IrSeSO₈ (No. 8)
functional: r2SCAN+D3(BJ)
net magnetization: 0.09 Bohr magnetons per atom

FePd₃B₄ (No. 25), 120° spiral spin structure
functional: AM05
net magnetization: 0.00 Bohr magnetons per atom

CrIr₃ (No. 221), under uniaxial strain of +0.75% in the [111] direction
functional: DFT-LDA
net magnetization: 0.26 Bohr magnetons per atom

CoNi₅ (No. 123), biaxially strained by +0.5% in the (001) plane
functional: GGA-PBEsol
net magnetization: 0.79 Bohr magnetons per atom

K2IrF6 (P-3m1)
functional: DFT-LDA
net magnetization: 0.11 Bohr magnetons per atom

TaPtCoZn (No. 216)
functional: GGA-PBEsol
remark: not the ground state
net magnetization: 0.38 Bohr magnetons per atom

VCo (No. 221), ε = +3% along [111], all other strain components zero
functional: HSE03
net magnetization: 1.01 Bohr magnetons per atom

beta-manganese monoboride, biaxially strained by -0.75% in the (010) plane
functional: r²SCAN
net magnetization: 1.03 Bohr magnetons per atom
experiment: unstrained MnB (Pnma): saturation moment per atom 0.96 μB (extrapolated to 0 K)